Calculated properties

F/AlN(0001) at θ = 0.75 F per surface Al, surface Al atom (bonded to 3 N; 2.0 Å below the adsorbate-free surface's top heavy atom) beside intact adsorbed HNMe2, coverage 1.00 per nm² | PBEsol ΔSCF on r2SCAN+rVV10 geometries (remark: its lab check passed, but had no case like this; the slab has an unscreened polarization field; the slab's own field lowers the top's lines by roughly 0.55 eV against the substrate's; its calibration, in a metal, may not carry over; a bond of the surface opens) | Al 2p3/2 binding energy (referenced to the vacuum level of the adsorbate-free surface, calibrated to one measured line): 80.48 eV
clean Ge(100)-p(2×2) with buckled dimers, Al atom (bonded to 3 C, and to Ge of the surface) of intact adsorbed AlEt3, coverage 0.78 per nm² | HSE06 ΔSCF on r2SCAN+rVV10 geometries (remark: its lab check passed, but had no case like this; its calibration, in a metal, may not carry over; at best metastable, as a reacted form is lower) | Al 2p3/2 binding energy (referenced to the vacuum level of the adsorbate-free surface, calibrated to one measured line): 76.23 eV
bare amorphous Al2O3, surface Al atom (bonded to 3 O, and to Cl of the adsorbate; 0.2 Å below the adsorbate-free surface's top heavy atom) beside intact adsorbed ZrCl4, coverage 0.90 per nm² | HSE06 ΔSCF on r2SCAN+rVV10 geometries (remark: its lab check passed, but had no case like this; one small patch, and a learned potential made the glass; its calibration, in a metal, may not carry over; at best metastable, as a reacted form is lower) | Al 2p3/2 binding energy (referenced to the vacuum level of the adsorbate-free surface, calibrated to one measured line): 80.03 eV
bare (111)-oriented aluminum surface, surface Al atom (bonded to 6 Al, and to O of the adsorbate; 0.4 Å above the adsorbate-free surface's top heavy atom) beside intact adsorbed AlMe2(OiPr), coverage 0.91 per nm² | r2SCAN ΔSCF on r2SCAN+rVV10 geometries (remark: its lab check passed, but had no case like this) | Al 2p3/2 BE (vs. E_F, one-point calibration to experiment): 73.16 eV | aluminum 2p3/2 core-electron binding energy shift (ΔCEBE) from the same level in the substrate: 0.51 eV | initial-state Al 2p3/2 chemical shift referenced to the substrate signal: 0.40 eV | final-state contribution to the Al 2p3/2 core-level shift relative to the substrate peak: 0.11 eV
hydroxylated (0001) surface of hexagonal La2O3 with 10.0 OH groups per nm², Al atom (in AlClHO; bonded to O and Cl, and to 2 O of the surface) of the adsorbed product of the step O-AlCl2* + H2O → O-AlCl(OH)* + HCl (earlier: AlCl3 monomer binds at O-H and loses Cl as HCl), coverage 0.83 per nm² | r2SCAN ΔSCF on r2SCAN+rVV10 geometries (remark: its lab check passed, but had no case like this; one of several forms of this termination; the surface is metastable, as it has a lower form; its calibration, in a metal, may not carry over; the product may have lower forms; a little less sure, as it converged slowly) | Al 2p3/2 binding energy (referenced to the vacuum level of the adsorbate-free surface, calibrated to one measured line): 77.48 eV
bare (111)-oriented platinum surface, Al atom (bonded to 9 Pt of the surface) of the adsorbed product of the step AlMe2* → AlMe* + Me* (earlier: AlMe3 monomer dissociates at its bond to Me), coverage 0.94 per nm² | RPBE ΔSCF on r2SCAN+rVV10 geometries (remark: its lab check passed, but had no case like this; one Me had left the Al atom beforehand, which the equation doesn't show; the program warned about the relaxation's electronic state; its calibration, in a metal, may not carry over; the product may have lower forms) | Al 2p3/2 BE (vs. E_F, one-point calibration to experiment): 72.80 eV
H/Ru(0001) (1 ML, fcc hollow), Al atom (bonded to 3 N, and to Ru of the surface) of intact adsorbed Al(NMe2)3, coverage 0.99 per nm² | RPBE ΔSCF on r2SCAN+rVV10 geometries (remark: its lab check passed, but had no case like this; its calibration, in a metal, may not carry over; a bond of the surface opens) | Al 2p3/2 BE (vs. E_F, one-point calibration to experiment): 72.85 eV